Calculated properties

monoclinic (P21/c) ZrO2 with Ga on 12.5% of the cation sites and compensating vacancies on 3.12% of the O sites, clamped to the polar phase's (001) plane at 0% biaxial strain, in its own lowest orientation, one quasi-random Zr28Ga4O62 cell by r2SCAN meta-GGA (remark: not checked against measurements) -> short lattice constant of the pseudocubic cell 5.054 angstrom, intermediate edge length of the pseudocubic cell 5.257 angstrom, maximum pseudocubic lattice parameter 5.283 angstrom